We ran r2SCAN meta-GGA on a P_Sb× center in AlGa₃P₃Sb (space group Pmm2) (simulation box of 32 atoms) and found that its average displacement of first-nearest-neighbor atoms away from the defect site is -0.184 Å and its largest displacement magnitude among host-lattice atoms is 0.192 Å.

When a neutral In vacancy in La2ZnIn (space group P4/mmm) (32-atom cell) is calculated with vdW-DF, the density of electronic states g(E) within roughly 0.4 eV on either side of the Fermi level is 0.946 states/eV per atom.

When the Ta-Co compound TaCo₈ (space group I4/mmm) is calculated with DFT (PBEsol), the density of electronic states g(E) within roughly 0.2 eV on either side of the Fermi level is 1.144 states/eV per atom, the spin polarization near EF is -59.82 %, the Hill shear modulus is 112.8 GPa, the modulus of elasticity (Hill average) is 293.0 GPa, the C11 is 409.9 GPa and the C12 is 117.9 GPa.

When the (101̄0) facet of zirconium nickel germanide (ZrNiGe) (space group P6₃mc) (7.1 Å thick film) is calculated with DFT (PBEsol), the surface energy γ is 2.4 J m⁻².

We ran r2SCAN meta-GGA on a Bi_Ti× center (14-fold site) in Ti-Bi compound Ti₃Bi (space group C2) (simulation box of 32 atoms) and found that its density of electronic states g(E) within roughly 0.4 eV on either side of the Fermi level is 0.938 states/eV per atom.

When an As_Ni center in L10 PtNi (doped with 25% arsenic) is calculated with rev-vdW-DF2, the density of electronic states g(E) within roughly 0.4 eV on either side of the Fermi level is 1.209 states/eV per atom, the spin polarization near EF is -27.49 %, the net spin magnetization integrated over the cell is 2.291 Bohr magnetons and the largest local spin magnetic moment μ_spin is 0.587 Bohr magnetons.

We ran BEEF-vdW on a Cd_Zn center in indium manganese zinc fluoride (In₂MnZnF₆) (space group Fm3̄m) (substituted fraction x = 1/4) and found that its net spin magnetization integrated over the cell is 20 Bohr magnetons and its largest local spin magnetic moment μ_spin is 4.581 Bohr magnetons.

When the AcAt₃(0001) surface (space group P6₃/m) (7.4 Å thick film) is calculated with HSE06 hybrid DFT, the average nearest-neighbor distance is 3.420 Å, the extent of the slab's atomic coordinates along the surface normal is 5.550 Å and the shortest interatomic distance is 3.374 Å.

When a Mg_Pt× center (site 1 of 3) in Mg-Pt-Al compound Mg₄Pt₅Al (space group P4/mmm) (simulation box of 40 atoms) is calculated with DFT-LDA, the density of electronic states g(E) within roughly 0.4 eV on either side of the Fermi level is 0.250 states/eV per atom.

We ran r2SCAN meta-GGA on a neutral Ti vacancy (next to 1 Co, 5 Pt, 5 Si and 4 Ti) in Ti4CoPt3Si4 (space group Pm) (24-atom cell) and found that its average displacement of first-nearest-neighbor atoms away from the defect site is -0.013 Å and its largest displacement magnitude among host-lattice atoms is 0.109 Å.

We ran r2SCAN meta-GGA on the (100) facet of Ca-Au-Ag compound Ca₆AuAg (space group I4/mmm) (13.0 Å thick film) and found that its average nearest-neighbor distance is 3.238 Å, its extent of the slab's atomic coordinates along the surface normal is 10.63 Å and its shortest interatomic distance is 2.951 Å.

When a V_Mg× center in Mg-Pd-Ag compound Mg₃Pd₂Ag₃ (space group P6̄2m) (24-atom cell, chemical potentials of the pure elements) is calculated with DFT (PBEsol), the formation energy E_f is 2.1 eV.

We ran HSE12s on NiB4 (space group R-3m) and found that its calculated VBM–CBM gap is 0.0 eV.

When the (10-10) surface of Fe2Ge (space group P-62m) (11.4 Å film) is calculated with DFT (PBEsol), the surface energy γ is 2.1 J m⁻².

When AgSrBaSbO₆ (space group I4̄) is calculated with LAK (remark: doubtful: the cell and its end members may not have kept one structure), the mixing enthalpy with respect to I4/m Ba₂AgSbO₆ and I4/m Sr₂AgSbO₆ is 5.398 meV/atom.

We ran r2SCAN meta-GGA on the Sr-Zn-In compound Sr₂Zn₇In (space group P4̄m2) and found that its lattice parameter a is 4.383 Å and its cell parameter along the c axis is 10.87 Å.